Relaxed structures from a DFT study of the reaction N-H* + ZrCl4 → N-ZrCl3* + HCl (first ligand exchange) on AlN(10-10), with one NH2 on each top Al and one H on each top N

They can include metastable forms, forms that only their symmetry keeps from distorting, and reference structures, such as a clean host or a free molecule. Many lattices were held, and may come from another functional. Learned potentials proposed many of the starting structures, and made any amorphous part.

A slab (48 Al, 3 Cl, 35 H, 60 N and 1 Zr atoms), relaxed in r2SCAN+rVV10 with the first 72 atoms held:
147
Lattice="10.556 0 0 -4.6852 8.7729 0 0 0 30" pbc="T T F"
H 1.182 0.505 6
H 3.92 1.971 6
H 6.657 3.428 6
H -1.161 4.895 6
H 1.577 6.352 6
H 4.315 7.818 6
H 2.739 0.37 6.476
H 5.476 1.83 6.475
H 8.215 3.294 6.476
H 0.396 4.754 6.476
H 3.135 6.218 6.476
H 5.872 7.679 6.476
N 1.778 0.233 6.77
N 4.515 1.695 6.77
N 7.253 3.156 6.77
N -0.566 4.62 6.77
N 2.173 6.081 6.771
N 4.91 7.544 6.77
H 8.093 1.277 7.665
H 0.274 2.738 7.665
H 3.012 4.201 7.665
H 5.75 5.662 7.665
H -2.068 7.125 7.665
H 0.67 8.586 7.665
Al 1.391 0.721 8.49
Al 4.128 2.183 8.49
Al 6.866 3.645 8.49
Al -0.952 5.107 8.49
Al 1.786 6.569 8.49
Al 4.524 8.031 8.49
N 8.298 0.921 8.608
N 0.48 2.384 8.607
N 3.218 3.846 8.607
N 5.956 5.308 8.607
N -1.863 6.77 8.607
N 0.875 8.232 8.607
N 3.023 0.95 9.423
N 5.761 2.412 9.423
N -2.057 3.875 9.423
N 0.681 5.337 9.423
N 3.418 6.799 9.423
N -4.4 8.261 9.423
Al 6.633 0.752 9.457
Al 9.371 2.214 9.457
Al 1.553 3.676 9.457
Al 4.29 5.138 9.457
Al 7.028 6.6 9.457
Al -0.79 8.062 9.457
Al 0.003 0.001 11.213
N 6.924 0.212 11.232
Al 2.741 1.463 11.213
N -0.894 1.674 11.232
Al 5.479 2.925 11.213
N 1.844 3.136 11.232
Al -2.339 4.387 11.213
N 4.581 4.598 11.232
Al 0.398 5.849 11.213
N -3.237 6.06 11.232
Al 3.136 7.311 11.213
N -0.499 7.522 11.232
Al 5.278 0.001 12.131
N 1.648 0.214 12.116
Al 8.016 1.463 12.131
N 4.386 1.676 12.116
Al 0.198 2.925 12.131
N 7.124 3.138 12.116
Al 2.936 4.387 12.131
N -0.694 4.6 12.116
Al 5.673 5.849 12.131
N 2.043 6.062 12.116
Al -2.145 7.311 12.131
N 4.781 7.524 12.116
Al 1.369 0.732 13.906
N 8.296 0.945 13.912
Al 4.107 2.196 13.903
N 0.476 2.406 13.917
Al 6.846 3.658 13.908
N 3.213 3.868 13.918
Al -0.974 5.118 13.905
N 5.951 5.329 13.922
Al 1.767 6.578 13.906
N -1.869 6.791 13.919
Al 4.503 8.042 13.903
N 0.871 8.252 13.918
Al 6.652 0.736 14.806
N 3.021 0.941 14.801
Al -1.173 2.196 14.815
N 5.751 2.406 14.803
Al 1.568 3.656 14.818
N -2.064 3.873 14.811
Al 4.306 5.114 14.826
N 0.671 5.329 14.804
Al 7.042 6.578 14.822
N 3.414 6.789 14.8
Al -0.775 8.039 14.812
N 6.148 8.251 14.802
Al 10.54 0.027 16.575
N 6.936 0.219 16.583
Al 2.724 1.49 16.571
N 9.654 1.675 16.595
Al 5.468 2.948 16.583
N 1.848 3.139 16.6
Al 8.2 4.403 16.594
N 4.583 4.596 16.615
Al 0.389 5.858 16.583
N -3.23 6.068 16.62
Al 3.126 7.33 16.574
N -0.502 7.516 16.61
N 1.655 0.205 17.41
N 4.396 1.645 17.426
N 7.128 3.111 17.427
N -0.686 4.577 17.441
N 2.056 6.038 17.415
N 4.793 7.504 17.426
Al 8.029 1.452 17.538
Al 0.213 2.888 17.531
Al -2.146 7.325 17.507
Al 0.623 8.749 17.489
Al 2.945 4.367 17.556
Al 5.686 5.824 17.557
H 1.419 0.608 18.338
H 4.238 1.889 18.408
H 6.922 3.517 18.358
H -0.75 4.822 18.437
H 1.86 6.386 18.363
H 4.576 7.803 18.384
N 0.505 2.261 19.211
N 5.972 5.219 19.249
N 0.99 8.256 19.214
N 8.256 0.934 19.277
N 3.152 4.065 19.328
N -1.982 7.048 19.375
H 1.967 8.515 19.447
H 9.2 0.815 19.63
H 1.356 2.611 19.642
H 5.109 4.838 19.643
H -2.119 6.073 19.635
H 3.484 3.243 19.816
H -2.756 7.562 19.799
H -0.221 2.383 19.908
H 7.732 1.386 20.02
H 2.541 4.556 19.974
H 6.423 5.744 19.984
Zr -0.146 7.724 20.714
Cl 0.044 5.264 20.814
Cl 3.084 0.883 21.028
Cl 1.263 8.101 22.591

A slab (48 Al, 3 Cl, 35 H, 60 N and 1 Zr atoms), relaxed in r2SCAN+rVV10 with the first 72 atoms held:
147
Lattice="10.556 0 0 -4.6852 8.7729 0 0 0 30" pbc="T T F"
H 1.182 0.505 6
H 3.92 1.971 6
H 6.657 3.428 6
H -1.161 4.895 6
H 1.577 6.352 6
H 4.315 7.818 6
H 2.739 0.37 6.476
H 5.476 1.83 6.475
H 8.215 3.294 6.476
H 0.396 4.754 6.476
H 3.135 6.218 6.476
H 5.872 7.679 6.476
N 1.778 0.233 6.77
N 4.515 1.695 6.77
N 7.253 3.156 6.77
N -0.566 4.62 6.77
N 2.173 6.081 6.771
N 4.91 7.544 6.77
H 8.093 1.277 7.665
H 0.274 2.738 7.665
H 3.012 4.201 7.665
H 5.75 5.662 7.665
H -2.068 7.125 7.665
H 0.67 8.586 7.665
Al 1.391 0.721 8.49
Al 4.128 2.183 8.49
Al 6.866 3.645 8.49
Al -0.952 5.107 8.49
Al 1.786 6.569 8.49
Al 4.524 8.031 8.49
N 8.298 0.921 8.608
N 0.48 2.384 8.607
N 3.218 3.846 8.607
N 5.956 5.308 8.607
N -1.863 6.77 8.607
N 0.875 8.232 8.607
N 3.023 0.95 9.423
N 5.761 2.412 9.423
N -2.057 3.875 9.423
N 0.681 5.337 9.423
N 3.418 6.799 9.423
N -4.4 8.261 9.423
Al 6.633 0.752 9.457
Al 9.371 2.214 9.457
Al 1.553 3.676 9.457
Al 4.29 5.138 9.457
Al 7.028 6.6 9.457
Al -0.79 8.062 9.457
Al 0.003 0.001 11.213
N 6.924 0.212 11.232
Al 2.741 1.463 11.213
N -0.894 1.674 11.232
Al 5.479 2.925 11.213
N 1.844 3.136 11.232
Al -2.339 4.387 11.213
N 4.581 4.598 11.232
Al 0.398 5.849 11.213
N -3.237 6.06 11.232
Al 3.136 7.311 11.213
N -0.499 7.522 11.232
Al 5.278 0.001 12.131
N 1.648 0.214 12.116
Al 8.016 1.463 12.131
N 4.386 1.676 12.116
Al 0.198 2.925 12.131
N 7.124 3.138 12.116
Al 2.936 4.387 12.131
N -0.694 4.6 12.116
Al 5.673 5.849 12.131
N 2.043 6.062 12.116
Al -2.145 7.311 12.131
N 4.781 7.524 12.116
Al 1.369 0.733 13.905
N 8.296 0.945 13.912
Al 4.108 2.196 13.904
N 0.476 2.407 13.918
Al 6.846 3.658 13.908
N 3.214 3.868 13.918
Al -0.974 5.118 13.906
N 5.952 5.33 13.921
Al 1.767 6.578 13.906
N -1.868 6.791 13.919
Al 4.504 8.042 13.903
N 0.871 8.252 13.918
Al 6.652 0.736 14.806
N 3.021 0.941 14.801
Al -1.173 2.196 14.816
N 5.752 2.406 14.804
Al 1.569 3.656 14.818
N -2.064 3.874 14.812
Al 4.306 5.114 14.826
N 0.67 5.33 14.805
Al -3.513 6.579 14.822
N 3.414 6.789 14.799
Al -0.775 8.039 14.813
N -4.407 8.252 14.801
Al -0.016 0.029 16.574
N 6.936 0.22 16.582
Al 2.725 1.491 16.572
N 9.654 1.677 16.595
Al 5.47 2.948 16.585
N 1.849 3.14 16.601
Al 8.201 4.404 16.596
N 4.585 4.596 16.615
Al 0.39 5.859 16.583
N -3.229 6.069 16.619
Al 3.127 7.332 16.572
N -0.503 7.517 16.611
N 1.654 0.207 17.411
N 4.397 1.645 17.428
N 7.13 3.11 17.431
N -0.685 4.579 17.442
N 2.057 6.039 17.413
N 4.794 7.505 17.422
Al 8.03 1.45 17.541
Al 0.214 2.89 17.532
Al -2.146 7.327 17.508
Al 0.624 8.749 17.49
Al 2.947 4.368 17.557
Al 5.687 5.828 17.555
H 1.417 0.608 18.339
H 4.24 1.889 18.411
H 6.926 3.516 18.363
H -0.749 4.824 18.438
H 1.861 6.387 18.36
H 4.569 7.811 18.377
N 0.501 2.264 19.215
N 5.976 5.231 19.249
N 0.998 8.247 19.211
N 8.284 0.902 19.268
N 3.157 4.066 19.327
N -1.988 7.056 19.379
H 1.982 8.48 19.437
H 9.241 0.832 19.6
H 1.362 2.6 19.637
H 5.115 4.835 19.633
H -2.14 6.083 19.64
H 3.491 3.244 19.815
H -2.758 7.581 19.798
H -0.216 2.415 19.915
H 7.747 1.298 20.033
H 2.547 4.555 19.976
H 6.393 5.781 19.987
Zr -0.147 7.724 20.708
Cl 0.043 5.264 20.802
Cl 3.106 0.905 21.006
Cl 1.239 8.083 22.605
